Computed values

rhombohedral PdZnF<sub>6</sub>(11-20) (space group R-3), t<sub>film</sub> = 7.5 Å by WC → surface energy 0.8 J/m2
orthorhombic InGaAlP<sub>3</sub>(110) (space group Cmc2<sub>1</sub>), t<sub>film</sub> = 7.7 Å by HSE06 → surface energy 0.7 J/m2
rhombohedral cesium hexafluoroiodate(V) (space group R-3), (11-20)-oriented surface, t<sub>film</sub> = 8.1 Å by r2SCAN → surface energy 0.0 J/m2
Sc5SiS4 (space group I4/m), (110) surface, 5.8 Å film by r2SCAN → surface energy 0.9 J/m2